DFT results

HSE06 hybrid DFT run on Sc8As3Te3Se (R-3m), neutral H interstitial, 30-atom cell, from the pure elements (remark: doubtful: it includes the strain energy of another functional's geometry) finished: E_f = -0.56 eV
r2SCAN meta-GGA run on LaIr2Al3 (P6/mmm), neutral Al interstitial, 36-atom cell finished: displacement d_max of the most displaced host atom = 1.150 Å
r2SCAN meta-GGA run on cadmium selenide (Fm-3m, #225), Ge_Se center, 1 in 16 (remark: doubtful: the average over energy may be far from the value at the Fermi level itself, and can even change the other way) finished: DOS near EF (about ±0.4 eV) = 0.271 states/eV per atom
PET-OMAD-S (machine-learned potential) run on Hf5Ga2C3 (P-1), neutral Hf interstitial, 30-atom cell, from the pure elements finished: E_f = 1.50 eV
SG4 run on Ba1 Co2 P4 (I4/mmm, #139) finished: DOS near EF (about ±0.4 eV) = 0.598 states/eV per atom
r2SCAN meta-GGA run on ordered CoNiSi1.5Ge2.5 (Cm, #8), Ge_Si^× center (site 2 of 3), 36-atom cell finished: DOS near EF (about ±0.4 eV) = 0.263 states/eV per atom
optB88-vdW run on TiW (R3) finished: DOS near EF (about ±0.4 eV) = 1.107 states/eV per atom
HSE06+D3(BJ) run on 2H beta-gallium(II) selenide, Pt_Ga center, 1 in 16 (remark: doubtful: it includes the strain energy of another functional's geometry) finished: substitution energy E_sub = 2.53 eV